First-principles data

formula	space group	case	theory	remark	energy of formation [eV]
VCu5Al2	Pmmm	neutral Al-on-Cu antisite (next to 8 Cu), 32-atom cell, from the pure elements	DFT-LDA	doubtful: it includes the strain energy of another functional's geometry	-0.32